Formula, Space group, Functional, Surface formation energy [J m⁻²]
TcGe (2 1 1) surface, #198, DFT (r2SCAN), 2.1
Ta3Au2C2 (0001) surface, #166, DFT (r2SCAN), 1.3
Sc4B2N3 (10-13) surface, #164, DFT (r2SCAN), 1.7
KBa12Ir4 (4 1 1) surface, #204, r²SCAN+rVV10, 0.4